DFT results

Zn₅S₂SeTe₂ (No. 119) by HLE17 → theoretical VBM–CBM gap 1.8 eV
LaLuSi₂O₇ (No. 5) by sX-LDA → theoretical VBM–CBM gap 6.1 eV
Ba₂InO₃Br (No. 129), -2% biaxial strain in the (001) plane by DFT (r2SCAN) → relative change in the (001) interplanar spacing 2.549 %
Cd₂Zn₂S₃Se (No. 156) by DFT (PBEsol) (remark: without LO-TO splitting) → highest-frequency Γ mode without LO–TO splitting 331 cm⁻¹
CsBeBr₂Cl (No. 36) by DFT (r2SCAN) → E_f -1.8 eV per atom
Ba3Ca2As4 (C2/m) by PET-MAD-S 1.6 (machine-learned potential) → E_f -1.3 eV per atom
Mn₃Pt₂ (No. 123), +1% uniaxial strain along [100] by DFT (r2SCAN) (remark: not the ground state) → density of electronic states g(E) within roughly 0.2 eV on either side of the Fermi level 0.365 states/eV per atom, spin polarisation near the Fermi level -33.94 %, largest local spin magnetic moment μ_spin 4.192 μB
LaSc₂Ga₂ (No. 139) by hybrid DFT (HSE06) (remark: doubtful: it includes the strain energy of another functional's geometry) → E_f -0.6 eV per atom
Ta2VMoGa2 (P-4m2), on the lattice of Hf2VMoGa2 by DFT (r2SCAN) → mean nearest-neighbor separation 2.674 angstrom, Ta-site bond length averaged over the 5 nearest neighbours 2.734 angstrom
SrSnSeO₆ (No. 149) by SevenNet-0+D3(BJ) (machine-learned potential) (remark: without LO-TO splitting) → highest-frequency Γ mode without LO–TO splitting 647 cm⁻¹
Zr₃MnO (No. 221) by AM05 → cell volume per atom 17 Å3/atom
ZrTiNbPd (No. 35) by DFT (r2SCAN) → lattice parameter a 4.641 angstrom, b 4.642 angstrom, c 6.639 angstrom, density 7.859 g/cm^3, mean nearest-neighbor separation 2.819 angstrom, average nearest-neighbor distance around Zr (CN = 14) 3.073 angstrom